Simulation summary

monoclinic InAl5As6 (C2, #5), neutral As antisite on the In site, 48 atoms/cell
functional: HSE
average outward breathing displacement of the defect's nearest neighbours: -0.002 Å
maximum host-atom displacement: 0.013 Å

tetragonal Y2Pd5Si2 (P4/mmm, #123), neutral interstitial Ar, pure-element reservoirs, 36-atom supercell
functional: r²SCAN+SOC
formation energy E_f: 7.83 eV

tetragonal Zr4CoGa (P4/mcc, #124), (110) surface, 9.2 Å thick film
functional: r²SCAN
average nearest-neighbor distance ⟨d_NN⟩: 2.650 Å
vertical distance between the film's topmost and bottommost nuclei: 8.333 Å
shortest nearest-neighbor distance: 2.426 Å

orthorhombic ordered W0.25Mo0.75Se2 (Imm2, #44)
functional: HSE
theoretical widest band gap in the vicinity of the Fermi level: 1.399 eV
theoretical ε(lowest unoccupied) − ε(highest occupied): 1.399 eV

Sn2GeSiO8 (Imm2), (100) surface, 9.7 Å film
functional: MS-PBEl
conduction band minimum below the vacuum level: 5.44 eV

monoclinic Mg2Ni3O8 (C2/m, #12)
functional: r²SCAN
theoretical E_gap: 1.08 eV

orthorhombic AuTlSb (Pna21, #33), neutral Tl-site vacancy (site 2 of 2), 24 atoms/cell
functional: r²SCAN+SOC
density of states within about 0.4 eV of the Fermi energy: 0.308 states/eV per atom

A15 Ti3Ir, Pd atom occupying a Ti lattice site, 1 out of 24
functional: HSE
density of states within about 0.4 eV of the Fermi energy: 0.799 states/eV per atom